Computed values

mBEEF gives tetragonal Sr$_{2}$ZnTe$_{2}$F$_{2}$ [P-4m2] an atomic volume of 24.6 Å^3/atom.
PET-OMat-S+D3(BJ) (machine-learned potential) gives tetragonal CdIn$_{2}$GeSb$_{4}$ [I-42m] an atomic volume of 33.3 Å^3/atom.
DFT-HSE06 predicts that monoclinic ordered Y$_{2}$NBr$_{2.5}$Cl$_{0.5}$ [Cm] has an atomic volume of 27.7 Å^3/atom.
optPBE-vdW gives rhombohedral ordered Mg$_{0.8}$Zn$_{0.2}$S$_{0.6}$Se$_{0.4}$ [R3m] (-1% biaxial strain in the (0001) plane) an atomic volume of 23.7 Å^3/atom.
HISS predicts that orthorhombic CaCo$_{2}$SiSb [Fmm2] has an atomic volume of 16.6 Å^3/atom.
DFT-PBEsol gives tetragonal Al$_{3}$BN$_{2}$P$_{2}$ [P-4m2] (at 12 GPa) an atomic volume of 12.0 Å^3/atom.
DFT-PBEsol predicts that tetragonal CaPbN$_{2}$ [I-42d] has an atomic volume of 17.1 Å^3/atom.
DFT-r2SCAN gives antiperovskite La$_{3}$AlC an atomic volume of 28.4 Å^3/atom.
HSE12s predicts that orthorhombic W$_{3}$VCN [Imm2] has an atomic volume of 11.5 Å^3/atom.
r2SCAN+rVV10 predicts that TiSnPtSe6 [P312] has an atomic volume of 24.2 Å^3/atom.
DFT-PBEsol predicts that CuSnO3 [Pnma] has an atomic volume of 10.9 Å^3/atom.
DFT-r2SCAN gives orthorhombic LaCo$_{4}$Al [Cmmm] an atomic volume of 15.6 Å^3/atom.